According to r2SCAN+D3(BJ), a nanosheet of MoSSe in Cm (2L) has an avg. NN distance rNN of 2.440 Å, a thickness excluding van der Waals radii of 9.744 Å and an average spacing between neighboring layers of 6.393 Å. According to PBE, a TaWMo(110) slab in Fmm2 (6.6-Å-thick slab) has an avg. NN distance rNN of 2.644 Å, a height difference between the highest and lowest nuclei in the film of 5.075 Å and a shortest interatomic distance of 2.603 Å. At the PBE level, a theta-alumina(001) slab (22.0-Å-thick slab) shows an avg. NN distance rNN of 1.792 Å, a height difference between the highest and lowest nuclei in the film of 20.95 Å and a shortest interatomic distance of 1.719 Å. According to PBE+D3(BJ), a sheet of PdTa2S2Se4 in Cm (1 layer) has an avg. NN distance rNN of 2.478 Å, a thickness excluding van der Waals radii of 3.751 Å, a unit-cell parameter a of 3.320 Å and a cell length b of 18.61 Å. At the PBEsol level, the (010) surface of Nb2O5 in Pmmn (12.9 Å film) shows an avg. NN distance rNN of 1.845 Å, a height difference between the highest and lowest nuclei in the film of 10.93 Å and a shortest interatomic distance of 1.760 Å. At the PBE+D3(BJ) level, a sheet of MgSn3O4 in Cm (1 layer) shows an avg. NN distance rNN of 2.106 Å, a thickness excluding van der Waals radii of 8.361 Å, a unit-cell parameter a of 4.324 Å and a cell length b of 5.241 Å. According to PBEsol, a RhCuAl₂(010) slab in C2/m (8.6-Å-thick slab) has an avg. NN distance rNN of 2.503 Å, a height difference between the highest and lowest nuclei in the film of 7.136 Å and a shortest interatomic distance of 2.429 Å. According to PBE+D3(BJ), a nanosheet of ordered Hf₀.₅Zr₀.₅SeTe in Pm (1 layer thick) has an avg. NN distance rNN of 2.738 Å, a thickness excluding van der Waals radii of 3.393 Å, a unit-cell parameter a of 3.824 Å and a cell length b of 6.619 Å. According to PBEsol, a rhombohedral vanadium sesquioxide(0001) slab (4.7-Å-thick slab) has an avg. NN distance rNN of 1.815 Å, a height difference between the highest and lowest nuclei in the film of 3.643 Å and a shortest interatomic distance of 1.782 Å. At the PBE+D3(BJ) level, a nanosheet of AsI₃ (arsenic triiodide) in P-31m (2L) shows an avg. NN distance rNN of 2.870 Å, a thickness excluding van der Waals radii of 10.20 Å and an average spacing between neighboring layers of 6.833 Å. According to PBE, a B2 potassium chloride(110) slab in Pm-3m (8.1-Å-thick slab) has an avg. NN distance rNN of 3.282 Å, a height difference between the highest and lowest nuclei in the film of 5.422 Å and a shortest interatomic distance of 3.255 Å. According to PBE+D3(BJ), a nanosheet of Zn₂NCl in P3m1 (4L) has an avg. NN distance rNN of 2.053 Å, a thickness excluding van der Waals radii of 22.97 Å and an average spacing between neighboring layers of 6.480 Å. According to rVV10, a sheet of SnBiSbTe4 in R3m (1 layer) has an avg. NN distance rNN of 3.131 Å, a thickness excluding van der Waals radii of 11.38 Å and a unit-cell parameter a of 4.437 Å. At the PBEsol level, an ordered Hf₀.₅Zr₀.₅O₂(010) slab in Pc (10.1-Å-thick slab) shows an avg. NN distance rNN of 2.053 Å, a height difference between the highest and lowest nuclei in the film of 9.268 Å and a shortest interatomic distance of 1.955 Å. According to PBEsol, a MgCuZnO₃(11-20) slab in P3m1 (4.8-Å-thick slab) has an avg. NN distance rNN of 1.868 Å, a height difference between the highest and lowest nuclei in the film of 3.232 Å and a shortest interatomic distance of 1.812 Å. At the r2SCAN+D3(BJ) level, a sheet of Bi2OS2 in P4/nmm (2 layers) shows an avg. NN distance rNN of 2.494 Å, a thickness excluding van der Waals radii of 24.82 Å and an average spacing between neighboring layers of 13.91 Å. According to PBE, a PbSiGe₂(010) slab in Cm (8.4-Å-thick slab) has an avg. NN distance rNN of 2.523 Å, a height difference between the highest and lowest nuclei in the film of 7.262 Å and a shortest interatomic distance of 2.396 Å. According to PBE, a NbMo(010) slab in Cmmm (11.5-Å-thick slab) has an avg. NN distance rNN of 2.744 Å, a height difference between the highest and lowest nuclei in the film of 9.223 Å and a shortest interatomic distance of 2.689 Å. At the PBEsol level, the (11-20) surface of CsInO2 in P63/mmc (5.1 Å film) shows an avg. NN distance rNN of 2.267 Å, a height difference between the highest and lowest nuclei in the film of 4.694 Å and a shortest interatomic distance of 2.014 Å. According to PBEsol, an ordered Cd₀.₂Zn₀.₈S(11-20) slab in R3m (7.7-Å-thick slab) has an avg. NN distance rNN of 2.289 Å, a height difference between the highest and lowest nuclei in the film of 6.650 Å and a shortest interatomic distance of 2.247 Å. At the PBEsol level, the (001) surface of rock-salt CsBr in Fm-3m (3.6 Å film) shows an avg. NN distance rNN of 3.600 Å, a height difference between the highest and lowest nuclei in the film of 0.000 Å and a shortest interatomic distance of 3.600 Å. At the PBE+D3(BJ) level, a nanosheet of BiSbSTe₂ in R3m (1 layer thick) shows an avg. NN distance rNN of 2.925 Å, a thickness excluding van der Waals radii of 7.234 Å and a unit-cell parameter a of 4.184 Å. According to LDA, a TaRe(100) slab in Cmmm (9.4-Å-thick slab) has an avg. NN distance rNN of 2.606 Å, a height difference between the highest and lowest nuclei in the film of 7.810 Å and a shortest interatomic distance of 2.548 Å. According to PBEsol, a Ti₂Co₂NiSi₄(11-20) slab in P3m1 (7.5-Å-thick slab) has an avg. NN distance rNN of 2.299 Å, a height difference between the highest and lowest nuclei in the film of 5.756 Å and a shortest interatomic distance of 2.263 Å. According to PBE, an ordered Hf₀.₅Ti₀.₅Ge₀.₅Si₁.₅(100) slab in C2 (8.7-Å-thick slab) has an avg. NN distance rNN of 2.564 Å, a height difference between the highest and lowest nuclei in the film of 6.601 Å and a shortest interatomic distance of 2.418 Å. At the PBE+D3(BJ) level, a nanosheet of Sb₂S₃ (antimony trisulfide) in Pnma (1 layer thick) shows an avg. NN distance rNN of 2.528 Å, a thickness excluding van der Waals radii of 5.150 Å, a unit-cell parameter a of 3.825 Å and a cell length b of 10.56 Å. According to r²SCAN, the (110) surface of beta-SrSi2 in I41/amd (10.9 Å film) has an avg. NN distance rNN of 2.602 Å, a height difference between the highest and lowest nuclei in the film of 9.517 Å and a shortest interatomic distance of 2.295 Å. According to r²SCAN, a Zn₂CdS₃(100) slab in Cmc2₁ (11.9-Å-thick slab) has an avg. NN distance rNN of 2.324 Å, a height difference between the highest and lowest nuclei in the film of 10.30 Å and a shortest interatomic distance of 2.241 Å. At the PBE level, an ordered InSb₀.₅As₀.₅(100) slab in P-4m2 (6.8-Å-thick slab) shows an avg. NN distance rNN of 2.757 Å, a height difference between the highest and lowest nuclei in the film of 5.247 Å and a shortest interatomic distance of 2.688 Å. According to PBEsol, a CsBSe₃(001) slab in P2₁/c (8.9-Å-thick slab) has an avg. NN distance rNN of 2.325 Å, a height difference between the highest and lowest nuclei in the film of 10.15 Å and a shortest interatomic distance of 1.891 Å. According to PBEsol, a VZn₃(111) slab in Pm-3m (6.5-Å-thick slab) has an avg. NN distance rNN of 2.618 Å, a height difference between the highest and lowest nuclei in the film of 4.475 Å and a shortest interatomic distance of 2.589 Å. According to PBEsol, an ordered Zr₀.₅Ti₀.₅N(11-20) slab in P-6m2 (9.1-Å-thick slab) has an avg. NN distance rNN of 2.080 Å, a height difference between the highest and lowest nuclei in the film of 7.726 Å and a shortest interatomic distance of 1.962 Å.